Simulation summary

| formula | space group | case | functional | remark | result |
|---|---|---|---|---|---|
| TiCoSi | #189 | Cd incorporated on the Co sublattice, site fraction 1/9 | DFT-r2SCAN | - | density of states within about 0.4 eV of the Fermi level 0.631 states/eV per atom |
| Ba2Pd4ZnIn3 | #21 | neutral Pd antisite on the In site (4-fold site), 30-atom supercell | DFT-PBEsol | - | density of states within about 0.4 eV of the Fermi level 0.479 states/eV per atom |
| ScAgZn2 | #225 | Hf incorporated on the Sc sublattice, site fraction 1/8 | r2SCAN+SOC | - | density of states within about 0.4 eV of the Fermi level 0.341 states/eV per atom |
| TiTaNi2Si2 | #38 | neutral missing Si atom (14-fold site), 24-atom supercell | MS-B86bl | - | density of states within about 0.4 eV of the Fermi level 0.641 states/eV per atom |
| Ba2GaAl | R3m | Cd substituting for Ga, 1 in 7 | rev-vdW-DF2 | - | density of states within about 0.4 eV of the Fermi level 0.889 states/eV per atom |
| Ti5Se4 | I4/m | Br substituting for Se, 1 in 12 | DFT-r2SCAN | - | density of states within about 0.4 eV of the Fermi level 0.708 states/eV per atom |
| Ti2CuH2 | I4/mmm | Ni substituting for Cu, 1 in 5 | DFT-PBEsol | - | density of states within about 0.4 eV of the Fermi level 0.760 states/eV per atom |
| W2V2S5Se3 | #156 | neutral missing vanadium atom (next to 6 S), 36-atom supercell | optB88-vdW | - | density of states within about 0.4 eV of the Fermi level 0.240 states/eV per atom; largest spin moment on one atom 0.904 μB |
| MgSc2In | #47 | neutral missing Sc atom, 32-atom supercell | HSEsol | - | density of states within about 0.4 eV of the Fermi level 0.586 states/eV per atom |
| Pd6Ge2S | #157 | neutral missing Ge atom, 27-atom supercell | r2SCAN+SOC | - | density of states within about 0.4 eV of the Fermi level 0.329 states/eV per atom |
| Ba2Ir3O8 | #12 | Cl incorporated on the O sublattice (site 2 of 3), site fraction 1/16 | r2SCAN+D3(BJ)-ATM | doubtful: the average over energy may be far from the value at the Fermi level itself, and can even change the other way | density of states within about 0.4 eV of the Fermi level 0.388 states/eV per atom |
| BaIr2Ga9 | #191 | Pt incorporated on the Ir sublattice, site fraction 1/4 | DFT-r2SCAN | - | density of states within about 0.4 eV of the Fermi level 0.177 states/eV per atom |